First-principles data

| crystal | system | theory | remark | adsorption energy (negative if bound) [eV] |
|---|---|---|---|---|
| MgCp2 adsorbed on bare α-quartz SiO2(0001), closed by siloxane bridges | coverage 0.70 per nm², intact | ωB97M-V//r²SCAN+rVV10 | not checked against measurements | -0.51 |